Simulation summary

We ran PBEsol+DMFT on Mn3V9Si4 (Pm-3m, #221) and found that its largest lasting moment of a d shell in the paramagnet is 0.679 μB, its largest instantaneous moment of a d shell is 1.971 μB and its mass enhancement of the quasiparticles is 1.509.
When Ti2TaMn (P4/mmm, #123) is calculated with TM, the density of states within about 0.2 eV of the Fermi level is 0.911 states/eV per atom and the mean Fermi velocity is 3.312 10⁵ m/s.
When Co2ZnSi (Cmmm, #65) is calculated with DFT-r2SCAN, the volume is 10.8 Å³ per atom.
We ran DFT-r2SCAN on C substituting for B in RuB2 (Pmmn) (1 in 16) and found that its substitution energy is 1.97 eV.